Simulation summary

gas-phase dissociation Hf(NMe2)2(OiPr) → Hf(NMe2)2 + OiPr | r2SCAN-D4//ωB97X-D3(BJ) (remark: not checked against measurements) | bond dissociation energy at 0 K 5.24 eV
CH3C(CH2)CH3 adsorbed on Al-terminated RuAl(100) precovered with 1.9 tmm per nm², 1.07 nm² cell, tmm: trimethylenemethane | rev-vdW-DF2 | net Bader charge on the adsorbate -1.42 e | work function change on adsorption 0.35 eV | highest harmonic wavenumber of the adsorbate 2969 cm-1
initially bare Si0.5Ge0.5(100), with buckled dimers (p(2×2)), after adsorbing 1.6 HCl per nm², 1.23 nm^2 surface supercell | rev-vdW-DF2//r2SCAN+rVV10 (remark: one random arrangement of the alloy; r2SCAN+rVV10 missed its lab check on level shifts) | shift of the vacuum level from the unmodified surface (against the potential deep in the slab) 0.30 eV
elementary step Mo(CO)2(NO)* + * → Mo(CO)2* + NO* on Mo(111) | harmonic transition-state theory on optB88-vdW//rev-vdW-DF2 (remark: the same calculation in rev-vdW-DF2 missed its lab check on barriers) | log10 of the forward rate constant in s⁻¹ (200 °C) 9.3 | log10 of the forward rate constant in s⁻¹ (300 °C) 9.9 | log10 of the forward rate constant in s⁻¹ (400 °C) 10.4 | log10 of the backward rate constant in s⁻¹ (300 °C, per site at unit coverages) 11.1
CH2F2 on the (211) surface of iridium | rev-vdW-DF2 | F-C bond length within the adsorbate 1.38 Å | C-H bond length within the adsorbate 1.10 Å
gas-phase dissociative electron attachment e⁻ + W(vinyl)Cl5 → WCl5⁻ + C2H3 | B2GP-PLYP-D3(BJ)//ωB97X-D3(BJ) (remark: not checked against measurements) | thermochemical threshold energy at 0 K -1.65 eV
SiC [P6_3mc, no. 186], B substituting for Si at the C-core basal-plane 90° Shockley partial, 4H polytype, Burgers vector 1/3⟨1-100⟩, line along ⟨11-20⟩, glide plane (0001), core structure: glide set, with the double-period reconstruction, one defect per 12.3 Å of line | DFT-r2SCAN (remark: not checked against measurements) | transition level above the bulk valence band (+1/0, at the core) 0.56 eV | transition level above the bulk valence band (0/-1, at the core) 0.93 eV | transition level above the bulk valence band (0/-1, in the bulk) 0.12 eV
SrIn2 [P63/mmc], r2SCAN structure | HSE06 + Boltzmann transport with a constant relaxation time (remark: the same calculation in r2SCAN missed its lab check on Hall coefficients for a constant mean free path; the mean Hall coefficient's sign depends on the scattering that is assumed; may not be converged; so anisotropic that a polycrystal's value can lie far from the mean) | ordinary weak-field Hall coefficient at 295 K (negative if electron-like) (field along a) 86.2 ×10⁻¹⁰ m³/C | ordinary weak-field Hall coefficient at 295 K (negative if electron-like) (field along c) 6.63 ×10⁻¹⁰ m³/C | ordinary weak-field Hall coefficient at 295 K (negative if electron-like) (averaged over directions) 59.7 ×10⁻¹⁰ m³/C
O vacancy in the vicinity of the a-InGaZnO4/a-SiO2 interface, site in the amorphous SiO2 film, 5.6 Å off interface 1, CN = 2 (Si), electron chemical potential at the a-InGaZnO4 VBM, with respect to O2 molecules | HISS (remark: one site in one model; not converged with the cell's size; not checked against measurements) | formation energy (charge +2) -2.45 eV | formation energy (charge +1) 1.52 eV
bare Ru(0001) slab, surface Ru atom (bonded to 9 Ru, and to N of the adsorbate; 0.1 Å above the adsorbate-free surface's top heavy atom) beside intact adsorbed trimethyl(pyrrolidino)silane, θ = 0.99 nm⁻² | PBEsol ΔSCF on r2SCAN+rVV10 geometries (remark: its lab check passed, but had no case like this) | core-level Ru 3d5/2 binding energy (from the Fermi level, calibrated to one measured line) 279.78 eV | core-level Ru 3d5/2 binding-energy shift (relative to the substrate's own line) -0.21 eV
amorphous In-Ga-Zn oxide (In:Ga:Zn = 2:1:1), O atom (bonded to 3 In; 3.99 Å from the defect) at interstitial H (charge -1; as a hydroxyl; nearest metals Ga at 2.4 Å, Zn at 2.5 Å, In at 2.6 Å, Zn at 2.7 Å and Ga at 3.1 Å) | DFT-r2SCAN (remark: not checked against measurements; a learned potential made the glass; metals trap two of the electrons, and in HSE06 such forms are almost never as stable as charge +1; includes a lasting rearrangement of the glass; without the cell's charged background, about 0.2 eV higher per unit of positive charge; with the core hole its sign may differ) | initial-state O 1s binding-energy shift (relative to its element's mean in the defect-free film) -0.32 eV | initial-state O 1s binding-energy shift (relative to the same atom without the defect) 0.02 eV
beryllium-doped zinc blende ZnO, 8.33 at.% on the cation sublattice, unstressed, disorder represented by a single Zn44Be4O48 quasirandom cell | r2SCAN+rVV10 (remark: not checked against measurements) | lattice constant a 4.472 Å